Computed values

Q: What does ωB97M-V without VV10//ωB97X-D3(BJ) give for gaseous SiHClI2 (name: chlorodiiodosilane) (remark: not checked against measurements)?
A: The average static electronic dipole polarizability is 16.1 Å^3.

Q: What does HISS give for oxygen interstitial defect in amorphous In-Ga-Zn oxide of metal composition In:Ga:Zn = 1:3:6 (at a site where it rests at charge 0 as a peroxide ion, with O bonded to Ga at 1.92 Å, Zn at 2.13 Å, Zn at 2.19 Å, and O bonded to Zn at 2.08 Å, Ga at 2.08 Å, Fermi level at the conduction band minimum, against ½O2) (remark: a learned potential made the glass; not checked against measurements, and a related check on crystals missed; one site in one model)?
A: The formation energy of the defect in the 0 charge state is 1.01 eV.

Task: estimate the RPBE//r²SCAN+rVV10 result for the reaction EtOH → OEt* + H* (by O-H scission; EtOH = ethanol) on bare Ru(0001) slab (simulation cell cross-section 1.01 nm²) (remark: r2SCAN+rVV10 missed its lab check on barriers).
Answer: activation barrier from the adsorbed state 0.86 eV and ETS relative to the separated reactants 0.89 eV

Q: What does a collision-limit estimate on ωB97M(2)//PBE0-D3(BJ) give for the gas-phase reaction InMe2 → InMe + Me (remark: not checked against measurements)?
A: The upper limit of log10 k∞ (k∞ in s⁻¹) at 200 °C is 3.9, the upper limit of log10 k∞ (k∞ in s⁻¹) at 300 °C is 6.1 and the upper limit of log10 k∞ (k∞ in s⁻¹) at 400 °C is 7.6.